hexagonal AsTeF (P63mc) by SOGGA -> ΔE_f -0.8 eV atom⁻¹
orthorhombic Ti2IrGe5 (titanium iridium germanide) (C222) by r²SCAN -> ΔE_f -0.3 eV atom⁻¹
Be3ZnTe4 (P-43m) by GGA-PBEsol -> ΔE_f -0.4 eV atom⁻¹
TaRh2Zn (P4/mmm) by GGA-PBEsol -> ΔE_f -0.5 eV atom⁻¹
tetragonal SnHg2ZnS4 (tin mercury zinc sulfide) (I-42m) by WC (remark: doubtful: it includes the strain energy of another functional's geometry) -> ΔE_f -0.3 eV atom⁻¹
orthorhombic ZnCd3Te2S2 (Pmm2) by r²SCAN -> ΔE_f -0.7 eV atom⁻¹
rhombohedral BaCoF6 (barium cobalt fluoride) (R-3m) by r2SCAN+rVV10 -> ΔE_f -2.8 eV atom⁻¹
hexagonal RuGeSi (P-62m) by HSE -> ΔE_f 0.0 eV atom⁻¹
orthorhombic intermetallic TaMo5 (Cmmm) by SevenNet-l3i5 (machine-learned potential) -> ΔE_f -0.1 eV atom⁻¹
β-HgS (F-43m) by HSE -> ΔE_f -0.2 eV atom⁻¹; vs expt.: formation enthalpy = -53.6 kJ/mol (metacinnabar, 298.15 K)
monoclinic Mg2Ca2Sr2Sb3As (Cm) by GGA-PBEsol -> ΔE_f -1.0 eV atom⁻¹
InGaAlBSb4 (P222) by PET-MAD-S 1.6 (machine-learned potential) -> ΔE_f 0.0 eV atom⁻¹
monoclinic ZnMgGe2As4 (Pc) by r²SCAN -> ΔE_f -0.3 eV atom⁻¹
monoclinic Ca3Ga2As4 (calcium gallium arsenide) (C2/c) by PET-MAD-S 1.6 (machine-learned potential) -> ΔE_f -1.0 eV atom⁻¹
monoclinic CdMgSeS (Pc) by PET-OMat-S+D3(BJ) (machine-learned potential) -> ΔE_f -0.9 eV atom⁻¹
W3Mo3Al2 (R32) by DFT-LDA -> ΔE_f -0.2 eV atom⁻¹